Relaxed structures from a DFT study of the aqueous cleavage of the Si-O bond of Si(CH3)2-O in the ring Si(CH3)2O(SiH2O)3 (a cluster model of a low-k organosilicate) by F⁻; 3 further explicit waters

They can include metastable forms and fragments. Learned potentials proposed many of the starting structures.

The reactants' complex (2 C, 1 F, 18 H, 7 O and 4 Si atoms, charge -1, singlet), relaxed in B3LYP-D4 in a continuum of water:
32
pbc="F F F"
C 0.498 2.538 -1.696
Si -0.549 1.354 -0.735
C -2.305 1.86 -0.506
O -0.522 -0.131 -1.49
Si 0.471 -1.013 -2.456
O 1.959 -1.114 -1.774
Si 2.87 -1.352 -0.437
O 2.121 -0.679 0.867
Si 1.579 0.768 1.447
O 0.131 1.122 0.767
F -1.839 -2.03 2.258
O -1.892 0.499 2.853
O -2.485 -1.96 -0.261
O 0.633 -2.815 2.352
H 0.095 2.673 -2.713
H 1.535 2.174 -1.783
H 0.522 3.522 -1.201
H -2.874 1.085 0.031
H -2.783 2.026 -1.485
H -2.364 2.797 0.071
H 0.632 -0.347 -3.763
H -0.118 -2.359 -2.582
H 4.171 -0.692 -0.655
H 3.002 -2.795 -0.163
H 2.565 1.814 1.104
H 1.38 0.622 2.897
H -1.289 0.873 2.188
H -1.886 -0.477 2.647
H -2.231 -1.983 0.702
H -1.855 -1.342 -0.671
H 1.142 -2.139 1.876
H -0.314 -2.501 2.309

The products' complex (2 C, 1 F, 18 H, 7 O and 4 Si atoms, charge -1, singlet), relaxed in B3LYP-D4 in a continuum of water:
32
pbc="F F F"
C -1.136 -2.256 1.878
Si -2.063 -0.802 1.224
C -2.198 0.651 2.346
O -1.461 -0.318 -0.233
Si -0.975 -0.858 -1.709
O 0.477 -1.595 -1.605
Si 1.774 -2.098 -0.735
O 1.986 -1.183 0.592
Si 2.14 0.381 1.158
O 1.832 1.488 0.056
F -3.585 -1.314 0.903
O -0.548 2.552 -0.2
O 0.192 3.237 -2.817
O 2.354 1.451 -2.511
H -1.114 -3.075 1.141
H -1.61 -2.63 2.799
H -0.099 -1.973 2.112
H -1.199 1.059 2.565
H -2.807 1.448 1.889
H -2.667 0.355 3.299
H -1.957 -1.841 -2.217
H -0.863 0.312 -2.595
H 1.545 -3.491 -0.299
H 2.949 -2.006 -1.629
H 3.535 0.45 1.684
H 1.208 0.448 2.319
H 0.366 2.146 -0.057
H -1.136 1.78 -0.213
H -0.184 3.059 -1.925
H 0.969 2.636 -2.842
H 2.181 1.402 -1.517
H 2.095 0.587 -2.861

An intermediate (2 C, 1 F, 18 H, 7 O and 4 Si atoms, charge -1, singlet), relaxed in B3LYP-D4 in a continuum of water:
32
pbc="F F F"
C 0.036 2.1 -1.33
Si -0.461 1.047 0.146
C -2.213 1.096 0.823
O 0.675 0.128 1.006
Si 0.975 -1.435 1.309
O -0.367 -2.217 1.863
Si -1.829 -2.859 1.514
O -2.313 -2.432 0.012
Si -1.934 -1.483 -1.291
O -0.774 -0.425 -0.934
F 0.052 2.428 1.236
O 2.694 2.721 0.964
O 1.563 -0.652 -2.346
O 3.568 0.673 -0.812
H -0.395 1.734 -2.273
H 1.133 2.101 -1.44
H -0.272 3.147 -1.181
H -2.381 0.25 1.511
H -2.955 1.007 0.014
H -2.422 2.021 1.38
H 1.473 -2.163 0.121
H 1.974 -1.496 2.397
H -2.806 -2.35 2.5
H -1.737 -4.334 1.576
H -3.201 -0.836 -1.711
H -1.452 -2.384 -2.366
H 3.106 2.555 1.824
H 1.724 2.628 1.125
H 0.704 -0.613 -1.856
H 1.84 -1.578 -2.274
H 3.182 1.349 -0.215
H 2.813 0.271 -1.293

A reactant or product on its own (2 C, 12 H, 4 O and 4 Si atoms, singlet), relaxed in B3LYP-D4 in a continuum of water:
22
pbc="F F F"
C -0.866 -1.973 -0.118
Si -0.505 -0.448 -1.106
C -1.063 -0.517 -2.865
O -1.227 0.854 -0.381
Si -1.56 1.551 1.056
O -0.365 1.235 2.134
Si 1.224 1.151 2.512
O 2.022 0.245 1.409
Si 2.45 -0.08 -0.141
O 1.127 -0.163 -1.091
H -1.951 -2.168 -0.083
H -0.503 -1.863 0.917
H -0.373 -2.853 -0.563
H -0.57 -1.349 -3.394
H -0.822 0.42 -3.391
H -2.153 -0.674 -2.918
H -2.81 0.995 1.613
H -1.66 3.01 0.847
H 1.346 0.486 3.823
H 1.794 2.516 2.526
H 3.317 1.004 -0.649
H 3.15 -1.38 -0.139

A reactant or product on its own (2 C, 1 F, 13 H, 4 O and 4 Si atoms, singlet), relaxed in B3LYP-D4 in a continuum of water:
24
pbc="F F F"
C -1.883 -0.918 0.628
Si -1.551 0.63 -0.315
C -3.014 1.46 -1.061
F -0.887 1.697 0.755
O -0.392 0.397 -1.441
Si 1.053 0.14 -2.147
O 1.857 -1.066 -1.384
Si 2.041 -1.993 -0.047
O 1.765 -1.1 1.297
Si 2.112 0.226 2.2
O 1.855 1.611 1.349
H -0.969 -1.289 1.116
H -2.257 -1.701 -0.051
H -2.645 -0.741 1.404
H -3.48 0.8 -1.811
H -2.723 2.399 -1.559
H -3.766 1.689 -0.289
H 1.861 1.374 -2.068
H 0.825 -0.277 -3.544
H 3.428 -2.498 -0.04
H 1.052 -3.087 -0.062
H 1.238 0.164 3.389
H 3.547 0.236 2.545
H 0.933 1.847 1.137
